AuZn2Ga in P4/mmm was studied in DFT-r2SCAN, where its density of states within about 0.2 eV of the Fermi energy equals 0.272 states/eV per atom, its free-carrier plasma energy averaged over all directions equals 7.907 eV, its free-carrier plasma energy in the ab plane equals 8.203 eV, its intraband plasma energy for polarisation parallel to the c axis equals 7.280 eV, its orientation-averaged ρλ product equals 9.756 10⁻¹⁶ Ω m² and its ρλ figure of merit for basal-plane transport equals 8.999 10⁻¹⁶ Ω m².
Within DFT-r2SCAN, Li4Pd4Ge in I4/mmm is found to have a density of states within about 0.2 eV of the Fermi energy of 0.422 states/eV per atom.
Within MS2, tetragonal VO in P4/nmm is found to have a density of states within about 0.2 eV of the Fermi energy of 0.659 states/eV per atom and a mean Fermi velocity ⟨vF⟩ of 3.869 10⁵ m/s.
Y2InSn in Amm2 was studied in N12-SX, where its density of states within about 0.2 eV of the Fermi energy equals 0.508 states/eV per atom and its mean Fermi velocity ⟨vF⟩ equals 5.351 10⁵ m/s.
orthorhombic SnZn3Ba2 in Pmm2 was studied in vdW-DF-C09, where its density of states within about 0.2 eV of the Fermi energy equals 0.663 states/eV per atom.
Within TPSS, tetragonal InAuCa2 in P4/mmm is found to have a density of states within about 0.2 eV of the Fermi energy of 0.591 states/eV per atom.
Within LDA (VWN), tetragonal ZrS in P4/nmm is found to have a density of states within about 0.2 eV of the Fermi energy of 0.715 states/eV per atom.
Within DFT-PBEsol, MgHf3O4 in Pm-3m (on the lattice of MgHf3N4) is found to have a density of states within about 0.2 eV of the Fermi energy of 0.521 states/eV per atom.